Computed values

indium(III) phosphide, Sb_In, charge state +2 by HSE06 hybrid DFT -> isotropic on-site force constant of Sb 12.5 eV/Å²
aluminum nitride [#186], struck N lattice atom, wurtzite phase, primary knock-on atom with 4 Al nearest neighbors, 192-atom simulation cell, T = 0 K, initial velocity along [-0.37 1 -0.63 0.32], 20° from the vector to a nearest neighbor, aimed 0.7 Å wide of the Al atom 1.8 Å ahead, one 39.1 eV recoil event by r2SCAN molecular dynamics -> E_pot(t = 2.42 fs) − E_pot(perfect crystal) 5.70 eV, E_pot(t = 3.41 fs) − E_pot(perfect crystal) 12.83 eV, E_pot(t = 5.59 fs) − E_pot(perfect crystal) 19.78 eV, E_pot(t = 7.84 fs) − E_pot(perfect crystal) 9.42 eV, E_pot(t = 11.87 fs) − E_pot(perfect crystal) 13.39 eV, E_pot(t = 17.14 fs) − E_pot(perfect crystal) 16.16 eV
process e⁻ + CH3OO → O2 + CH3⁻ (dissociative attachment, gas phase), parent molecule: methylperoxyl radical by CCSD(T)//ωB97X-D3(BJ) (remark: not checked against measurements) -> thermodynamic threshold (T = 0 K) 1.24 eV
an O vacancy with added 2 H near the interface of amorphous SiO2 on amorphous InGaZnO4, 1.6 Å into the amorphous SiO2 from interface 1 by r2SCAN meta-GGA (remark: one site in one model; the passivant doesn't stay bonded at the defect; includes a wider rearrangement of the stack; its depth differs with its charge; the same calculation in HSE06 missed its lab check) -> thermodynamic charge-state transition energy (+4/+2) measured from the valence band top of amorphous InGaZnO4 1.38 eV
adlayer of IrCp on Ir(211), in-plane cell area 1.09 nm² by rev-vdW-DF2 (remark: a forced packing, past saturation) -> work function at a coverage of 5.5 per nm² 3.68 eV, average Bader charge per adsorbate at a coverage of 5.5 nm⁻² -0.08 e
gas-phase reaction ZnH2 + H2O → ZnH(OH) + H2 by PBE0-D3(BJ) (remark: not checked against measurements) -> 298 K reaction enthalpy -32.1 kJ/mol, entropy of reaction at 298 K and 1 bar -8 J/(mol K)
H-terminated Si(100)-(2×1), one H per surface dimer atom, tricarbonyl(1,3-cyclohexadiene)ruthenium adsorbed, A = 1.18 nm² per cell by rev-vdW-DF2//r2SCAN+rVV10 (remark: not checked against measurements) -> energy change on adsorption of the intact molecule (negative if bound) -0.46 eV
the aqueous cleavage of the Si-Ge bond of Si(GeH3)(OH)2-GeH3 (a cluster model of SiGe) by F⁻, 3 further explicit waters, etchant at 1 mol/L, associative path by ωB97M-V/SMD//B3LYP-D4 (remark: this method missed its lab check; the change with temperature is unreliable; ωB97M-V's barriers for Ge and SiGe are far above those from measured etch rates) -> overall free-energy barrier ΔG‡ (80 °C, largest climb from the reactants or any earlier minimum) 52.4 kJ/mol, log10 k (Eyring, per bond, k in s⁻¹, 80 °C, 1 M etchant) 5.1
F substituting for Se in free-standing monolayer 2H-MoSe2 by r2SCAN+rVV10 (remark: not checked against measurements) -> E_f(q = 0), F2 gas and solid Se references -0.86 eV
Sc-doped layered hexagonal GaN (41.7% of cation sites, layers held flat), Ga28Sc20N48 SQS supercell, one configuration, coherent with wurtzite (0001) at 0% biaxial strain by r2SCAN+rVV10 -> mean Bader charge on Ga atoms 1.67 e, mean Bader charge on Sc atoms 1.87 e, mean Bader charge on N atoms -1.76 e
gaseous CF3C≡CF, name: tetrafluoropropyne by PBE0-D3(BJ)//ωB97X-D3(BJ) -> ionisation energy (vertical) 11.83 eV, adiabatic IE 11.41 eV
the reaction MoO2Cl2* → MoOCl2* + O* on Si-terminated tetragonal MoSi2(112) precovered with 7.3 O per nm², 1.24 nm² cell by r2SCAN+rVV10//rev-vdW-DF2 (remark: the same calculation in rev-vdW-DF2 missed its lab check on clean surfaces' barriers; the layer has a lower arrangement that the search missed; the surface itself rearranges; may include a further rebuilding of the surface; only an estimate, as no saddle converged) -> ETS relative to the gas-phase reactant -3.70 eV
3-hexyne adsorbed on amorphous SiO2 with 2.1 OSiMe3 and 2.1 OH per nm², 0.69 intact molecules per nm² by rev-vdW-DF2//r2SCAN+rVV10 (remark: not checked against measurements; distant slab atoms move, so it may depend on the cell's size; one small patch, and a learned potential made the glass; the surface is metastable, as it has a lower form; at best metastable, as a reacted form is lower in r2SCAN+rVV10) -> adsorption energy E_ads (negative = exothermic) -0.58 eV
clean Mo(110), reaction Ru(dmbd)(CO)3 → Ru(CO)3* + dmbd* (Ru(dmbd)(CO)3 = tricarbonyl(2,3-dimethylbutadiene)ruthenium), lateral cell area 1.12 nm², under 10 Pa of gas by transition-state theory on rev-vdW-DF2//r2SCAN+rVV10 (remark: this method missed its lab check on sticking probabilities; from a constrained structure, not a true saddle; with estimated vibrations) -> log₁₀ of the net reaction rate per surface site (s⁻¹) at 150 °C, side reactions ignored 2.3, log₁₀ of the net reaction rate per surface site (s⁻¹) at 250 °C, side reactions ignored 3.8, log₁₀ of the net reaction rate per surface site (s⁻¹) at 350 °C, side reactions ignored 3.5, log₁₀ of the net reaction rate per surface site (s⁻¹) at 450 °C, side reactions ignored 3.1
gaseous Ti(NMe2)4, name: tetrakis(dimethylamido)titanium (TDMAT) by binary-encounter-Bethe (BEB) theory on Hartree-Fock orbitals with an ωB97M-V threshold (remark: not checked against measurements; Hartree-Fock's electronic state may differ from DFT's) -> electron-impact TICS at 50 eV 32.9 Å², electron-impact TICS at 70 eV 35.0 Å², electron-impact TICS at 100 eV 34.3 Å², electron-impact TICS at 200 eV 27.4 Å², electron-impact TICS at 500 eV 16.2 Å², electron-impact TICS at 1000 eV 9.83 Å²
gaseous Si(CH2Ph)Cl2, name: (benzyl)dichlorosilicon by ωB97M-V//ωB97X-D3(BJ) (remark: not checked against measurements) -> adiabatic EA 2.52 eV